* SrPtGa₂Si (space group Imm2): r²SCAN absorption cross section per unit volume of a small sphere in water from 400 to 700 nm 14 μm²/μm³, absorption cross section per unit volume of a small sphere in water from 700 to 1350 nm 6.7 μm²/μm³
* Ba2Hf3Se8 (space group C2/m): HSE calculated VBM–CBM gap 2.07 eV
* TiMnRhSn (space group F4̄3m): r²SCAN heat of formation -0.45 eV/atom
* Y₂Au₄InAl₃ (space group P4̄m2): r²SCAN 5p orbital population per In atom (occupied states) 2.4, In 5p-band center vs. E_F (occupied states) -3.44 eV, 3p orbital population per Al atom (occupied states) 2.5, Al 3p-band center vs. E_F (occupied states) -3.32 eV